Relaxed structures from a DFT study of interstitial Si at the C core of the Lomer edge dislocation in SiC (F-43m)

They can include metastable forms and reference structures, such as a clean host or a free molecule. Learned potentials proposed many of the starting structures, and made any amorphous part.

The defect in the dipole's cell (C280Si281), relaxed in r2SCAN:
561
Lattice="15.3561 -15.482 -1.5404 15.3562 15.482 1.5401 0 0 12.3218" pbc="T T T"
Si 15.328 -13.809 0.004
C 13.92 -12.654 0.004
C 16.982 -12.719 0.004
Si 15.748 -9.394 0.004
Si 18.827 -9.439 0.004
Si 12.724 -9.34 0.004
Si 9.721 -9.239 0.004
C 20.42 -8.36 0.005
C 14.263 -8.28 0.004
C 17.308 -8.305 0.005
C 8.183 -8.22 0.004
C 11.258 -8.229 0.004
Si 6.646 -5.175 0.004
Si 9.718 -5.175 0.004
Si 12.722 -5.083 0.004
Si 15.714 -4.995 0.004
Si 18.8 -4.953 0.004
Si 21.932 -4.903 0.009
Si 25.092 -4.876 0
C 8.182 -4.187 0.004
C 5.178 -4.067 0.004
C 11.186 -4.069 0.004
C 14.147 -3.914 0.004
C 17.192 -3.866 0.004
C 20.31 -3.802 0.005
C 26.741 -3.779 -0.005
C 23.49 -3.73 0.013
Si 7.039 -1.046 0.004
Si 9.334 -1.047 0.004
Si 4.191 -0.676 0.004
Si 12.185 -0.681 0.004
Si 1.144 -0.573 0.005
Si 15.23 -0.586 0.004
Si 18.329 -0.521 0.003
Si 28.743 -0.5 0.009
Si 21.517 -0.385 0.001
Si 25.487 -0.415 -0.023
C 15.09 -14.891 1.546
Si 14.087 -11.558 1.537
Si 17.141 -11.618 1.538
C 18.767 -10.558 1.541
C 15.673 -10.485 1.539
C 12.667 -10.397 1.547
Si 8.182 -7.203 1.543
Si 11.261 -7.203 1.542
Si 14.275 -7.205 1.541
Si 17.318 -7.19 1.54
Si 20.42 -7.212 1.543
Si 23.529 -7.205 1.543
C 6.637 -6.191 1.544
C 9.725 -6.191 1.543
C 12.764 -6.131 1.543
C 15.772 -6.09 1.542
C 18.852 -6.079 1.542
C 21.96 -6.057 1.543
Si 8.184 -3.184 1.544
Si 5.251 -3.024 1.544
Si 11.116 -3.026 1.544
Si 14.026 -2.828 1.544
Si 17.075 -2.764 1.544
Si 20.229 -2.679 1.544
Si 26.818 -2.664 1.544
Si 23.5 -2.568 1.544
C 6.77 -2.055 1.544
C 9.598 -2.056 1.544
C 3.935 -1.759 1.544
C 12.432 -1.764 1.544
C 15.445 -1.674 1.544
C 18.535 -1.617 1.544
C 28.531 -1.6 1.544
C 21.742 -1.495 1.544
C 25.298 -1.501 1.544
Si 6.246 1.437 1.544
Si 10.131 1.435 1.544
Si 3.063 1.605 1.544
Si 13.312 1.598 1.544
Si 16.397 1.661 1.544
Si 27.646 1.748 1.544
Si 19.416 1.75 1.544
Si 24.822 2.044 1.544
Si 22.238 2.061 1.544
C 8.185 2.411 1.544
C 4.789 2.658 1.544
C 11.582 2.658 1.544
C 14.744 2.76 1.544
C 17.795 2.829 1.544
C 20.686 3.034 1.544
C 26.374 3.021 1.544
C 23.537 3.289 1.544
Si 6.617 5.95 1.544
Si 9.744 5.954 1.544
Si 12.89 6.048 1.544
Si 15.97 6.088 1.544
Si 18.982 6.157 1.544
Si 22 6.247 1.544
C 8.179 7.114 1.544
C 11.29 7.14 1.543
C 14.407 7.186 1.544
C 17.444 7.219 1.544
C 20.46 7.256 1.544
Si 18.997 10.402 1.545
Si 12.9 10.546 1.541
Si 15.997 10.5 1.543
C 14.515 11.637 1.541
C 17.571 11.575 1.544
Si 15.378 -13.778 3.064
C 17.011 -12.704 3.079
C 13.961 -12.628 3.082
Si 15.764 -9.378 3.069
Si 18.834 -9.437 3.079
Si 12.731 -9.329 3.079
Si 9.721 -9.229 3.083
C 20.424 -8.359 3.081
C 14.27 -8.274 3.08
C 17.318 -8.298 3.076
C 8.182 -8.214 3.084
C 11.261 -8.224 3.082
Si 6.647 -5.175 3.083
Si 9.719 -5.176 3.083
Si 12.723 -5.084 3.083
Si 15.715 -4.997 3.083
Si 18.8 -4.955 3.083
Si 21.932 -4.904 3.079
Si 25.092 -4.876 3.087
C 8.182 -4.187 3.084
C 5.178 -4.067 3.084
C 11.187 -4.07 3.084
C 14.147 -3.915 3.084
C 17.192 -3.867 3.084
C 20.309 -3.803 3.083
C 26.741 -3.779 3.093
C 23.49 -3.731 3.075
Si 7.039 -1.046 3.084
Si 9.335 -1.047 3.084
Si 4.19 -0.676 3.084
Si 12.185 -0.681 3.084
Si 1.144 -0.573 3.083
Si 15.23 -0.586 3.084
Si 18.329 -0.521 3.085
Si 28.743 -0.501 3.08
Si 21.517 -0.385 3.087
Si 25.487 -0.415 3.112
C 5.908 0.378 3.085
C 10.467 0.375 3.084
C 2.817 0.521 3.086
C 13.559 0.515 3.084
C 16.64 0.576 3.085
C 19.733 0.668 3.084
C 27.334 0.672 3.117
C 22.701 1.044 3.089
C 24.34 1.032 3.085
Si 8.187 3.583 3.083
Si 4.918 3.767 3.082
Si 11.457 3.766 3.084
Si 14.591 3.854 3.084
Si 17.638 3.917 3.083
Si 20.593 4.087 3.082
Si 26.468 4.063 3.093
Si 23.54 4.246 3.092
C 6.598 4.787 3.083
C 9.772 4.79 3.084
C 12.958 4.929 3.084
C 16.051 4.997 3.083
C 19.04 5.103 3.083
C 22.012 5.241 3.088
C 25.067 5.237 3.089
Si 11.284 8.29 3.084
Si 14.396 8.298 3.084
Si 17.436 8.286 3.084
Si 20.457 8.279 3.084
C 12.857 9.421 3.084
C 15.937 9.408 3.084
C 18.952 9.355 3.084
C 9.731 9.452 3.084
Si 14.637 12.736 3.084
Si 17.696 12.662 3.084
C 16.276 13.819 3.084
C 15.227 -14.849 4.615
Si 17.168 -11.604 4.616
Si 14.148 -11.493 4.592
C 18.784 -10.551 4.621
C 12.683 -10.385 4.621
C 15.715 -10.45 4.607
Si 8.181 -7.201 4.624
Si 11.263 -7.203 4.623
Si 14.277 -7.206 4.622
Si 17.317 -7.193 4.62
Si 20.418 -7.21 4.62
Si 23.523 -7.203 4.624
C 6.637 -6.19 4.624
C 9.726 -6.192 4.624
C 12.765 -6.133 4.623
C 15.772 -6.092 4.622
C 18.847 -6.082 4.621
C 21.953 -6.055 4.619
Si 8.186 -3.185 4.624
Si 5.256 -3.026 4.624
Si 11.117 -3.028 4.624
Si 14.022 -2.829 4.624
Si 17.066 -2.766 4.625
Si 20.209 -2.681 4.627
Si 26.786 -2.651 4.643
Si 23.452 -2.604 4.635
C 6.773 -2.056 4.624
C 9.599 -2.058 4.623
C 3.944 -1.758 4.626
C 12.431 -1.764 4.625
C 15.439 -1.674 4.625
C 18.52 -1.616 4.627
C 25.204 -1.583 4.602
C 28.555 -1.568 4.641
C 21.71 -1.497 4.624
Si 6.259 1.439 4.623
Si 10.131 1.435 4.624
Si 3.088 1.612 4.62
Si 13.308 1.599 4.624
Si 16.391 1.664 4.623
Si 19.404 1.757 4.622
Si 27.699 1.785 4.645
Si 24.819 1.995 4.649
Si 22.224 2.072 4.624
C 8.188 2.411 4.623
C 4.803 2.661 4.623
C 11.581 2.658 4.624
C 14.741 2.761 4.624
C 17.788 2.833 4.622
C 20.676 3.042 4.62
C 26.374 3.002 4.648
C 23.551 3.273 4.635
Si 6.62 5.951 4.622
Si 9.745 5.954 4.624
Si 12.891 6.048 4.625
Si 15.97 6.088 4.624
Si 18.982 6.157 4.623
Si 22 6.249 4.626
C 8.181 7.114 4.624
C 11.29 7.14 4.625
C 14.407 7.186 4.624
C 17.444 7.219 4.624
C 20.459 7.257 4.625
Si 18.997 10.402 4.624
Si 12.9 10.546 4.627
Si 15.997 10.5 4.625
C 14.515 11.637 4.628
C 17.57 11.575 4.624
Si 28.988 -0.423 6.083
Si 15.442 -13.752 6.165
C 17.053 -12.692 6.165
C 14.119 -12.49 6.165
Si 15.767 -9.378 6.164
Si 18.838 -9.435 6.164
Si 12.736 -9.329 6.165
Si 9.722 -9.226 6.165
C 20.426 -8.356 6.163
C 14.274 -8.274 6.164
C 17.32 -8.298 6.164
C 8.182 -8.213 6.165
C 11.264 -8.224 6.165
Si 6.648 -5.176 6.164
Si 9.718 -5.177 6.164
Si 12.72 -5.086 6.164
Si 15.708 -5 6.164
Si 18.788 -4.96 6.162
Si 21.922 -4.91 6.17
Si 25.047 -4.878 6.18
C 8.183 -4.188 6.164
C 5.18 -4.068 6.164
C 11.185 -4.071 6.164
C 14.142 -3.916 6.165
C 17.179 -3.869 6.165
C 20.284 -3.808 6.165
C 23.452 -3.75 6.179
C 26.743 -3.795 6.167
Si 9.339 -1.05 6.165
Si 7.051 -1.049 6.164
Si 4.226 -0.676 6.164
Si 12.181 -0.681 6.165
Si 1.234 -0.565 6.159
Si 15.216 -0.584 6.165
Si 18.298 -0.516 6.165
Si 21.447 -0.372 6.166
C 5.931 0.381 6.165
C 10.465 0.376 6.165
C 2.869 0.531 6.166
C 13.552 0.516 6.164
C 16.624 0.58 6.164
C 19.696 0.68 6.16
C 24.274 0.963 6.173
C 22.625 1.075 6.173
Si 8.191 3.584 6.163
Si 4.931 3.771 6.162
Si 11.457 3.766 6.164
Si 14.59 3.855 6.164
Si 17.637 3.918 6.163
Si 20.591 4.091 6.162
Si 26.473 4.087 6.164
Si 23.548 4.248 6.169
C 6.605 4.789 6.163
C 9.774 4.79 6.164
C 12.957 4.929 6.164
C 16.05 4.997 6.164
C 19.038 5.105 6.163
C 22.015 5.24 6.167
C 25.069 5.251 6.165
Si 11.28 8.291 6.167
Si 14.398 8.295 6.165
Si 17.436 8.286 6.166
Si 20.456 8.28 6.164
C 12.86 9.417 6.165
C 15.937 9.409 6.168
C 18.952 9.355 6.164
C 9.725 9.455 6.168
Si 14.647 12.738 6.165
Si 17.705 12.659 6.163
C 16.292 13.824 6.168
Si 24.663 -0.868 6.264
C 27.688 0.861 6.286
C 15.228 -14.849 7.714
Si 17.168 -11.604 7.713
Si 14.148 -11.493 7.737
C 18.784 -10.549 7.708
C 12.683 -10.384 7.708
C 15.715 -10.449 7.722
Si 8.181 -7.201 7.705
Si 11.262 -7.203 7.706
Si 14.276 -7.206 7.707
Si 17.316 -7.192 7.708
Si 20.414 -7.212 7.706
Si 23.518 -7.208 7.705
C 6.637 -6.19 7.705
C 9.726 -6.192 7.705
C 12.764 -6.133 7.706
C 15.77 -6.092 7.706
C 18.844 -6.082 7.706
C 21.948 -6.063 7.705
Si 8.187 -3.186 7.705
Si 5.263 -3.027 7.705
Si 11.114 -3.029 7.705
Si 14.01 -2.83 7.705
Si 17.032 -2.766 7.705
Si 20.116 -2.681 7.705
Si 26.891 -2.742 7.705
Si 23.224 -2.391 7.705
C 6.777 -2.056 7.705
C 9.599 -2.059 7.705
C 3.957 -1.756 7.705
C 12.423 -1.763 7.705
C 15.418 -1.672 7.705
C 18.463 -1.613 7.705
C 21.509 -1.472 7.705
C 28.628 -1.489 7.705
C 25.796 -1.277 7.705
Si 27.147 -0.171 7.705
Si 6.275 1.442 7.705
Si 10.13 1.435 7.705
Si 3.122 1.618 7.705
Si 13.306 1.6 7.705
Si 16.387 1.665 7.705
Si 19.402 1.761 7.705
Si 24.838 1.974 7.705
Si 22.22 2.089 7.705
Si 27.929 2.061 7.705
C 8.191 2.411 7.705
C 4.822 2.664 7.705
C 11.58 2.659 7.705
C 14.739 2.762 7.705
C 17.786 2.834 7.705
C 26.407 3.027 7.705
C 20.672 3.051 7.705
C 23.575 3.268 7.705
Si 6.621 5.952 7.704
Si 9.744 5.953 7.705
Si 12.89 6.047 7.705
Si 15.971 6.087 7.705
Si 18.983 6.156 7.705
Si 22 6.251 7.705
C 8.179 7.113 7.704
C 11.289 7.138 7.705
C 14.407 7.184 7.705
C 17.445 7.217 7.705
C 20.458 7.258 7.705
Si 18.999 10.401 7.704
Si 12.907 10.533 7.704
Si 16 10.502 7.708
C 17.575 11.576 7.706
C 14.517 11.651 7.715
Si 24.662 -0.868 9.146
C 27.688 0.861 9.124
C 13.961 -12.627 9.247
Si 9.721 -9.229 9.247
C 20.423 -8.357 9.249
C 14.269 -8.274 9.249
C 8.181 -8.214 9.246
C 11.26 -8.224 9.247
Si 6.648 -5.176 9.246
Si 9.718 -5.177 9.246
Si 12.719 -5.086 9.247
Si 15.707 -4.999 9.247
Si 18.787 -4.96 9.249
Si 21.922 -4.909 9.24
Si 25.047 -4.878 9.23
C 8.183 -4.188 9.246
C 5.18 -4.068 9.246
C 11.185 -4.071 9.246
C 14.141 -3.916 9.246
C 17.179 -3.869 9.246
C 20.284 -3.807 9.245
C 26.743 -3.795 9.243
C 23.452 -3.75 9.231
Si 9.339 -1.05 9.245
Si 7.051 -1.049 9.246
Si 4.226 -0.675 9.246
Si 12.181 -0.681 9.245
Si 15.216 -0.584 9.245
Si 18.299 -0.516 9.245
Si 21.447 -0.372 9.244
C 5.931 0.381 9.245
C 10.465 0.376 9.245
C 2.869 0.532 9.244
C 13.552 0.517 9.245
C 16.624 0.58 9.246
C 19.696 0.68 9.25
C 24.274 0.964 9.237
C 22.626 1.076 9.236
Si 8.19 3.584 9.246
Si 4.931 3.771 9.247
Si 11.456 3.766 9.246
Si 14.59 3.854 9.246
Si 17.637 3.918 9.246
Si 20.591 4.091 9.248
Si 26.473 4.087 9.246
Si 23.548 4.248 9.241
C 6.604 4.79 9.246
C 9.773 4.79 9.246
C 12.957 4.928 9.245
C 16.05 4.996 9.246
C 19.039 5.105 9.247
C 22.015 5.24 9.243
C 25.069 5.251 9.245
Si 11.278 8.287 9.245
Si 14.398 8.293 9.245
Si 17.438 8.284 9.245
Si 20.457 8.28 9.245
C 9.72 9.442 9.245
C 12.858 9.415 9.245
C 15.938 9.407 9.245
C 18.953 9.355 9.245
Si 17.724 12.658 9.245
Si 14.696 12.757 9.245
C 16.323 13.835 9.245
Si 15.378 -13.778 9.266
C 17.011 -12.704 9.25
Si 15.763 -9.378 9.26
Si 18.833 -9.436 9.251
Si 12.73 -9.329 9.251
C 17.317 -8.297 9.254
Si 1.234 -0.564 9.251
Si 28.988 -0.423 9.327
C 15.09 -14.891 10.784
Si 14.087 -11.558 10.793
Si 17.141 -11.617 10.792
C 18.767 -10.557 10.788
C 15.673 -10.484 10.791
C 12.667 -10.397 10.783
Si 8.182 -7.203 10.787
Si 11.261 -7.203 10.788
Si 14.273 -7.206 10.789
Si 17.315 -7.191 10.791
Si 20.416 -7.21 10.79
Si 23.522 -7.202 10.786
C 6.638 -6.191 10.787
C 9.725 -6.192 10.787
C 12.763 -6.132 10.787
C 15.769 -6.092 10.788
C 18.846 -6.081 10.79
C 21.952 -6.055 10.791
Si 8.185 -3.185 10.786
Si 5.256 -3.025 10.787
Si 11.116 -3.027 10.786
Si 14.022 -2.828 10.785
Si 17.066 -2.765 10.784
Si 20.21 -2.68 10.782
Si 26.786 -2.651 10.767
Si 23.452 -2.604 10.774
C 6.773 -2.055 10.786
C 9.599 -2.057 10.787
C 3.944 -1.758 10.785
C 12.43 -1.763 10.785
C 15.438 -1.673 10.785
C 18.52 -1.615 10.783
C 25.204 -1.582 10.808
C 28.555 -1.567 10.769
C 21.71 -1.497 10.786
Si 6.259 1.44 10.787
Si 10.13 1.435 10.786
Si 3.088 1.612 10.79
Si 13.308 1.599 10.786
Si 16.391 1.664 10.786
Si 19.404 1.757 10.788
Si 27.699 1.786 10.765
Si 24.819 1.996 10.761
Si 22.224 2.072 10.786
C 8.187 2.411 10.787
C 4.803 2.661 10.787
C 11.581 2.658 10.786
C 14.741 2.761 10.786
C 17.788 2.833 10.788
C 20.677 3.042 10.79
C 26.374 3.002 10.762
C 23.551 3.273 10.775
Si 6.619 5.951 10.788
Si 9.743 5.953 10.786
Si 12.89 6.047 10.786
Si 15.971 6.087 10.786
Si 18.983 6.156 10.787
Si 22 6.249 10.784
C 8.177 7.113 10.787
C 11.289 7.138 10.786
C 14.407 7.184 10.786
C 17.445 7.217 10.786
C 20.459 7.257 10.785
Si 19 10.4 10.786
Si 12.907 10.533 10.787
Si 16 10.502 10.782
C 17.575 11.576 10.785
C 14.517 11.651 10.776
C 5.908 0.378 12.325
C 10.467 0.375 12.326
C 2.817 0.522 12.325
C 13.559 0.515 12.326
C 16.64 0.576 12.325
C 19.733 0.668 12.326
C 27.334 0.672 12.293
C 22.701 1.044 12.321
C 24.34 1.032 12.325
Si 8.186 3.583 12.327
Si 4.918 3.768 12.328
Si 11.456 3.766 12.326
Si 14.591 3.854 12.326
Si 17.639 3.917 12.327
Si 20.593 4.087 12.328
Si 26.468 4.063 12.317
Si 23.54 4.247 12.318
C 6.597 4.787 12.327
C 9.772 4.789 12.326
C 12.958 4.928 12.326
C 16.051 4.996 12.327
C 19.04 5.103 12.328
C 22.012 5.241 12.323
C 25.067 5.238 12.321
Si 11.28 8.291 12.324
Si 14.397 8.295 12.326
Si 17.436 8.286 12.325
Si 20.457 8.279 12.326
C 12.86 9.417 12.325
C 15.937 9.41 12.323
C 18.953 9.355 12.326
C 9.725 9.455 12.322
Si 14.647 12.738 12.326
Si 17.705 12.659 12.327
C 16.292 13.824 12.322
